zircon-type ZrSiO4, F_{O}–P_{Si} center, charge -1, spin 1/2, about C1 symmetry, nucleus: F with 2 Zr at 2.10 to 2.18 Å, 3 O at 2.32 to 2.40 Å and 1 P at 2.40 Å, part of the defect, 2.18 Å from the atom with the most spin
functional: DD-PBE0 on HSE06 geometries
remark: this charge is never the stable one
a_iso(¹⁹F): 14.0 MHz
anisotropic ¹⁹F hyperfine constant b (A∥ = a + 2b): 37.0 MHz
atomic spin population (Voronoi partitioning): 0.059 electrons

substrate-free HfO2 film 6 cation layers thick, cut parallel to the (-111) plane of the monoclinic P21/c crystal, with 2 H2O taken up on each face, doped with 1 Ti for Hf per 44 Å² cell, dopants in the middle layers
functional: LDA on r2SCAN+rVV10 geometries
remark: not checked against measurements
solution energy with chemical potentials set by rutile TiO2 and m-HfO2: 0.338 eV per Ti

the reaction Ru(C6H6)(tmm)* → Ru(cyclo[CCHCHCHCHCH])(tmm)* + H* on Ru(0001) precovered with 7.5 CO per nm², 1.59 nm² cell, tmm: trimethylenemethane
functional: RPBE//rev-vdW-DF2
transition-state energy relative to that on the clean surface, both referenced to the gas phase: 1.01 eV

P-4m2 phase of Si3Ge with aluminum substituted for 0.521% of its silicon atoms (1.9×10²⁰ dopants per cm³), ordered alloy, periodic array of neutral dopants, site beside 2 Si and 2 Ge, at the undoped r2SCAN lattice, site symmetry mm2, no spin-orbit coupling
functional: TASK on r2SCAN geometries
remark: the same calculation in HSE06 missed its lab check; another form is close in energy, and other methods may prefer it
optical effective mass along c of the undoped host in the rigid-band approximation at the same hole concentration: 0.283 m0
hole optical effective mass perpendicular to c from the rigid bands of the pristine host at equal carrier density: 0.288 m0